Crystal, Space group, System, Theory, Remark, Result
cubic diamond (carbon), -, "oxygen-vacancy complex (Va_C–O_C), overall spin moment 2 μB when the defect charge is 0, 3 μB when it is -1", DD-r2SCAN, the spin is unsure, mass-weighted displacement ΔQ between the charge states (0/-1) 1.61 amu^½ Å; largest displacement of an atom between the charge states (0/-1) 0.30 Å
α-Al2O3, R-3c, "C on O's site next to interstitial H, net spin 0 μB at charge +1 and 1 μB at charge 0", HSE06, "a lower electronic state was found; one vibration describes it poorly; such barriers missed their lab check, and real ones can be far lower", classical capture barrier from the configuration-coordinate curves (hole capture at charge 0) 0.22 eV
amorphous Ga-Zn oxide (Ga:Zn = 5:1), -, "Ga atom (neighbours O at 1.84, 1.84 and 1.86 Å; H at 1.62 Å; nearest metal Ga at 3.05 Å; 1.62 Å from the defect) at an O vacancy with one H 2.2 Å away (charge -1; as H on metal; the missing O was bonded to 2 Ga and 1 Zn; the metals nearest to the vacant site are Ga at 1.6 Å, Ga at 1.7 Å, Zn at 2.4 Å, Ga at 3.0 Å and Ga at 3.1 Å)", HSE06 ΔSCF on r2SCAN geometries, "not checked against measurements; a learned potential made the glass; metals trap two of the electrons; without the cell's charged background, about 0.2 eV higher per unit of positive charge", core-level Ga 2p binding-energy shift (relative to its element's mean in the defect-free film) 0.44 eV
Ca-doped polar orthorhombic Hf0.5Zr0.5O2 (Pca2₁) with Ca on 6.25% of cation sites and charge-compensating vacancies on 3.12% of O sites, -, "(111) film, +2% biaxial strain, one Hf15Zr15Ca2O62 SQS, lowest-barrier unconstrained switching path found, 32 f.u.", r2SCAN+rVV10, not checked against measurements, switching barrier 28.0 meV per formula unit
the reaction Rh(C2H4)2(Cp)* → Rh(C2H4)2* + (Cp)* on Rh(211) precovered with 11.2 H per nm², -, 1.78 nm² cell, r2SCAN+rVV10//rev-vdW-DF2, "the same calculation in rev-vdW-DF2 missed its lab check on clean surfaces' barriers; no saddle, as the path falls straight to the products; the slab's lower magnetic state isn't used", energy of the proposed path's top relative to the gas-phase reactant -2.76 eV
Re4 cluster adsorbed on clean AlN(10-10), -, no chemical reaction with the support, HSE06+D3(BJ)//r2SCAN+rVV10, the same calculation in r2SCAN+rVV10 missed its lab check, energy of the heaped or upright form less the flat-lying form 0.87 eV
the aqueous cleavage of the Ti-N bond of Ti(OH)3-NHTi(OH)3 (a cluster model of the oxidised surface of a nitride of Ti) by NH2OH (by its O), -, "3 further explicit waters, etchant at 1 mol/L, a path on which the metal first binds the new group", PBE0-D3(BJ)/SMD//B3LYP-D4, "this method missed its lab check; rough, as its top isn't a saddle; the metal has fewer neighbors than in many solids, so may react far more easily than its film; the metal may hold too few waters; ωB97M-V's barriers on metals are below measured ones; forms with a further bridge, which can be much lower, were left out", "Gibbs energy barrier at 25 °C (largest rise from the reactants or any minimum reached first) 15.4 kJ/mol; log10 of the Eyring rate per bond in s⁻¹ (25 °C, 1 mol/L of etchant) 10.1"
a-Ga2O3, -, "O atom (of a hydroxyl; neighbours Ga at 1.86 Å (which has 4 O), Ga at 1.97 Å (5 O); H at 0.968 Å; 0.97 Å from the defect) at interstitial H (charge -1; as a hydroxyl; nearest metals Ga at 2.4 Å, Ga at 2.4 Å, Ga at 2.9 Å, Ga at 3.3 Å and Ga at 3.4 Å)", r2SCAN, such values missed their lab check; a learned potential made the glass; metals trap two of the electrons; includes a lasting rearrangement of the glass, quadrupole coupling C_Q of ¹⁷O 7.33 MHz; field-gradient asymmetry η 0.76
Ga_As near the Al2O3/In0.5Ga0.5As(110) interface, -, "at 3.1 Å into In0.5Ga0.5As off interface 1, the In0.5Ga0.5As (110) upper face bordering Al2O3, with bonds to 2 Ga and 2 In", HSE06, one site in one model; one charge is only metastable; this method missed its lab check, transition level above valence band of amorphous Al2O3 (-1/-2) 4.83 eV; transition level below conduction band of amorphous Al2O3 (-1/-2) 0.61 eV
*CH3NH2 → *CH3 + *NH2 on the Al-terminated (100) facet of NiAl, -, -, optB88-vdW//rev-vdW-DF2, the same calculation in rev-vdW-DF2 missed its lab check, activation barrier from the adsorbed reactant 1.76 eV; energy of the transition state relative to the gas-phase reactant 0.27 eV
Ti5Si3 (pentatitanium trisilicide), P63/mcm, "chlorine interstitial migration, along the slowest direction, in the (001) plane", RPBE + harmonic transition-state theory on rescaled r2SCAN geometries and vibrations, "not checked against measurements; one saddle of the network is mostly a move of host atoms, with an assumed prefactor", log10 of the diffusivity in m²/s (100 °C) -86.8; log10 of the diffusivity in m²/s (400 °C) -50.3; log10 of the diffusivity in m²/s (800 °C) -33.4; activation energy of diffusion (Arrhenius slope at 400 °C) 6.05 eV; log10 of the diffusion prefactor D0 in m²/s (400 °C) -5.0
CoCp(CO)2 adsorbed on bare GaAs(110), -, "molecular adsorbate, areal density 0.74 nm⁻²", r2SCAN+rVV10, this method missed its lab check, adsorption energy (negative if bound) -0.78 eV
amorphous In-Zn mixed oxide with a molar In-to-Zn ratio of 1:5, -, "O atom (neighbours Zn at 1.88 Å (which has 3 O), Zn at 1.90 Å (4 O), Zn at 1.92 Å (4 O); 3.35 Å from the defect) at an O vacancy (charge 0; the missing O was bonded to 4 Zn; nearest metals Zn at 1.6 Å, Zn at 1.7 Å, Zn at 1.8 Å, Zn at 2.0 Å and Zn at 3.4 Å)", r2SCAN, not checked against measurements; a learned potential made the glass; with the core hole its sign may differ, initial-state O 1s binding-energy shift (relative to its element's mean in the defect-free film) -0.47 eV; initial-state O 1s binding-energy shift (relative to the same atom without the defect) -0.67 eV
MoBr4_ads + H_ads → MoBr3_ads + HBr_ads on the Si termination of hexagonal MoSi2(10-11), -, -, rev-vdW-DF2, "this method missed its lab check; the surface itself rearranges; only an estimate, as no saddle converged; further bonds break past the saddle", activation barrier from the separately adsorbed reactants 1.67 eV
GaN (gallium nitride), -, "interstitial tantalum, total spin moment of 1 μB in the +4 charge state and 0 μB in the +3 charge state, with a metastable structure in the +4 charge state", HSE06, the same atoms are lower as another defect; an unsure charge correction; such values missed their lab check, "relaxation energy (charge +4, from the geometry of charge +3) 0.70 eV; Huang Rhys factor (charge +4, from the geometry of charge +3) 22; effective phonon energy (charge +4, along the +4/+3 configuration coordinate) 28 meV; relaxation energy (charge +3, from the geometry of charge +4) 0.76 eV; Huang Rhys factor (charge +3, from the geometry of charge +4) 23; effective phonon energy (charge +3, along the +4/+3 configuration coordinate) 28 meV"
aminated monoclinic HfO2(001) covered with bridging NH2 (3.8 per nm²) and bridging OH (3.8 per nm²), -, "band of the wag of NH2 bonded to two Hf (mixed with the twist of NH2 bonded to two Hf; 3 modes per cell) at the reacting site before the step N-H* + HfCl4 → N-HfCl3* + HCl, lateral cell size 1.1 nm²", rev-vdW-DF2, not checked against measurements, "infrared intensity (per cell, field normal to the surface) 3.0 km/mol"